Mo(acac)2 on Mo(321), acac: acetylacetonate / rev-vdW-DF2 / length of the longest Mo-O bond within the adsorbed species: 2.12 Å / length of the longest C-O bond within the adsorbed species: 1.45 Å